Calculated properties

Task: estimate the DFT-r2SCAN result for the (10-17) surface of KIn3Ta3WO12 (R-3m) (remark: perhaps lowered by a distortion).
Answer: specific surface energy 0.86 J/m2